At the r2SCAN+rVV10 on r2SCAN geometries level, an extra Co atom in hydrogenated amorphous silicon carbonitride (SiCN:H) with 21% H (charge +1, mean over cells) (remark: not checked against measurements; the glass is a bond-switching model; the guest binds to a flaw of the glass in some cells; the glass settles at the lowest site, which raises the barrier; a lower path may be missing) shows a diffusion barrier for 10 Å of travel starting at the global-minimum site of 2.77 eV.
According to r2SCAN, a freestanding 3.15-nm-thick (100)-oriented thin film of Al₂Pt [Fm-3m] (conduction along [011] at 300 K, decomposed by atomic-sphere projection, 21 layers of atoms, each face ending in aluminum) has a percentage of ballistic conductance due to states more than 75% localized within 5 Å of the surface of 4 %.
According to B2GP-PLYP-D3(BJ)//ωB97X-D3(BJ), dissociative electron ionisation of an isolated Y(NCO)₃ molecule into Y(NCO)₂⁺, neutral NCO and 2 outgoing electrons (remark: not checked against measurements) has a thermochemical threshold at 0 K of 11.79 eV.
According to optB86b-vdW on r2SCAN geometries, Ge diffusion via vacancies in Nb₂N [P-31m] (Nb-site species + V_Nb pair, chemical-potential range cut off by elemental precipitation or spontaneous vacancies, stability against other compounds not imposed) (remark: the same calculation in r2SCAN missed its lab check; diffusion in real samples may be far faster) has an E_a for diffusion, equilibrium c_v, Nb-rich of 5.52 eV and an E_a for diffusion, equilibrium c_v, N-rich of 3.95 eV.
According to r2SCAN+rVV10, ethanoic acid adsorbed on an uncovered niobium (110) surface (non-dissociative adsorption, θ = 0.81 nm⁻²) (remark: at best metastable, as a reacted form is lower in r2SCAN+rVV10) has a surface distortion energy of 0.23 eV, an E(adsorbate in adsorbed geometry) − E(relaxed free adsorbate) of 3.55 eV, an interaction energy between the deformed adsorbate and the deformed surface of -6.32 eV and an adsorption energy contribution from nonlocal vdW correlation of -0.39 eV.
According to r2SCAN+rVV10, a bilayer of WSiGeN4 (N-Ge-N-W-N-Si-N from the bottom) on WSi2N4 midway between AbBcBbA BcCaCcB and AbBcBbA CaAbAaC stacking (stacking listed bottom to top, anions in uppercase, layers strained to a common in-plane lattice constant) (remark: not checked against measurements) has an energy relative to AbBcBbA BcCaCcB stacking of 16.02 meV per unit cell, a distance from the top atomic plane of the lower layer to the bottom atomic plane of the upper layer of 3.013 Å and an electrostatic potential difference (vacuum above minus vacuum below) of 558.8 mV.
According to PBEsol ΔSCF on r2SCAN+rVV10 geometries, an Al atom (in C4H10Al; bonded to 2 C, and to 2 O of the surface) of reacted AlEt3 (split into C4H10Al (on Hf and O) and C2H5 (on Hf)) on bare monoclinic HfO2(001) (coverage 0.95 per nm²) (remark: its lab check passed, but had no case like this; the surface is metastable, as it has a lower form; its calibration, in a metal, may not carry over; other products may be lower) has a binding energy E_b of the aluminum 2p3/2 level with respect to the vacuum level of the surface without adsorbates (calibrated to one measured line) of 78.44 eV.
At the optB88-vdW//rev-vdW-DF2 level, the reaction Co(acac)2(g) + 16 H2O(g) → Co(s) + 10 CO2(g) + 23 H2(g) (acac: acetylacetonate) (remark: this method missed its lab check, putting depositions too far uphill) shows an electronic contribution to the reaction energy of 7.76 eV, a reaction Gibbs energy at 200 °C with all gaseous species at partial pressures of 1 bar of -4.91 eV, a reaction Gibbs energy at 300 °C with all gaseous species at partial pressures of 1 bar of -6.67 eV and a reaction Gibbs energy at 400 °C with all gaseous species at partial pressures of 1 bar of -8.50 eV.
According to r2SCAN, Mg segregant at the Σ3 (112)[1-10] STGB in bcc W (most energetically favourable site, 1 impurity atom per 0.74 nm²) has a closest Mg-W separation at the solute atom of 2.72 Å, a net Bader charge of the Mg solute of 1.58 e and a V_Vor(Mg solute) of 16.6 Å^3.
According to RPBE at r2SCAN's lattice, the point defect P(O) in corundum (Al₂O₃) (charge 0, C2 symmetry, atom: the defect's P, with 4 Al as neighbours) has an ω_E (stiffest axis, all other atoms clamped) of 594 cm⁻¹.
At the r2SCAN+rVV10 level, HfCp(NMe2)3 adsorbed on bare InP(110) (coverage 0.68 per nm², intact) (remark: this method missed its lab check) shows an adsorption energy, negative when adsorption is favourable of -1.41 eV.
At the r2SCAN level, Ag on Ga's site in β-Ga2O3 [C2/m] (charge -2, on the Ga site with 6 O at 1.94 to 2.07 Å, atom: O with 2 Ga at 1.78 Å and 1 Ag at 2.21 Å, 2.2 Å from the defect) shows an O Bader charge q (ground state) of -1.27 e and a Bader charge difference Δq of O (defective minus pristine crystal) of 0.03 e.
At the PBEsol on r2SCAN geometries level, Ga diffusion via vacancies in Ta₂C [P-3m1] (Ta-site species + V_Ta pair, chemical-potential range cut off by elemental precipitation or spontaneous vacancies, stability against other compounds not imposed) (remark: the same calculation in r2SCAN missed its lab check; diffusion in real samples may be far faster) shows an E_a for diffusion, equilibrium c_v, Ta-rich of 8.53 eV and an E_a for diffusion, equilibrium c_v, C-rich of 7.53 eV.
According to r2SCAN, an O atom (bonded to 2 Ga and 1 Zn; 2.74 Å from the defect) at an O vacancy (charge +2; the missing O was bonded to 1 In, 1 Ga and 1 Zn; nearest metals Ga at 2.2 Å, In at 2.5 Å, Zn at 2.6 Å, In at 3.1 Å and Ga at 3.5 Å) in a-InGaZnO (In:Ga:Zn = 3:2:1) (remark: such values missed their lab check; a learned potential made the glass; the sign means little, as η is near 1) has a ¹⁷O QCC (C_Q) of -5.48 MHz and an asymmetry η_Q of the quadrupole coupling tensor of 0.94.
At the PBE0-D3(BJ) on r2SCAN+rVV10 geometries level, the reaction Al-O + NH3 → Al-NH2 + H-O of one molecule with one Al-O bond in glassy Al₂SiO₅ (mean value for 2 representative bonds) (remark: the same calculation in r2SCAN+rVV10 missed its lab check on reaction energies; a learned potential made the glass; the search is unsure in glasses with a metal; at some sites the attacked bond doesn't fully break) shows an E(product) − E(empty glass) − E(free molecule) of 1.84 eV.
At the HSE06 level, Be(B)-C(N) in h-BN [P6₃/mmc] (at the measured lattice, charge 0, spin 1, about C2v symmetry, nucleus: B with 3 N at 1.42 to 1.47 Å, 4.02 Å from the atom with the most spin, mean of 2 alike) (remark: the ground state is unsure; in a test radical the isotropic part was over 25% off the all-electron value) shows a principal ¹¹B hyperfine coupling constant of smallest magnitude of 2.54 MHz, a ¹¹B principal hyperfine component A_2 (intermediate in magnitude) of 2.83 MHz, a principal ¹¹B hyperfine coupling constant with the largest absolute value of 5.48 MHz and a part of the ¹¹B hyperfine constant a_iso due to core-electron spin polarization of -0.46 MHz.